{"formula": "ZrSiC2", "sg": "P63mc", "xc": "GGA-PBEsol", "theoretical density [g/cc]": 4.540, "average nearest-neighbor distance ⟨dNN⟩ [Å]": 1.970, "unit-cell edge length a [Å]": 3.284, "cell parameter along the c axis [Å]": 11.23, "mean distance d_avg of the 4 nearest atoms from the Zr site [Å]": 2.141}
{"formula": "Ga7PAs6", "sg": "R3, rhombohedral", "xc": "r²SCAN", "theoretical density [g/cc]": 5.138, "average nearest-neighbor distance ⟨dNN⟩ [Å]": 2.421, "unit-cell edge length a [Å]": 10.54, "cell parameter along the c axis [Å]": 9.759, "mean distance d_avg of the 4 nearest atoms from the Ga site [Å]": 2.440}